Ni4La3Si2 (No. 12) | r2SCAN | number of electrons in occupied 5d states per La atom 2.3 | La 5d-band center vs. EF (occupied states) -2.27 eV | number of electrons in occupied 4f states per La atom 0.2 | La 4f-band center vs. EF (occupied states) -1.71 eV | number of electrons in occupied 3d states per Ni atom 8.9 | Ni 3d-band center vs. EF (occupied states) -2.01 eV
SrNiAs (P-6m2) | r2SCAN | ε1 at 633 nm 2.3 | imaginary part of the dielectric constant at a wavelength of 633 nm 6.7